Computed values

Within G0W0@ωB97X-D3(BJ)//ωB97X-D3(BJ), gaseous SbCl3(NHMe2) (name: trichloro(dimethylamine)antimony) is found to have an electron binding energy of occupied level 1, numbered downward from the highest with degenerate levels taken together of 9.5 eV.